Computed values

r2SCAN run on Hg at the Σ7 (321)[-111] symmetric tilt grain boundary in fcc Al, substituting for Al 1.2 Å from the boundary plane, one solute atom per 1.19 nm² (remark: this method missed its lab check) finished: impurity segregation energy with respect to the substitutional position in bulk Al (negative = attractive) = -0.51 eV